ReB3 in P-6m2 by PBEsol → V/N 8 Å³/atom
Au2InAlS4 in I-42m by r²SCAN+rVV10 → V/N 22 Å³/atom
Sc2TaS6(0001) slab in #148 by vdW-DF-cx → surface energy 0.2 J m-2
ZnHfTiO5(100) slab in #51 by r2SCAN → surface energy 1.0 J m-2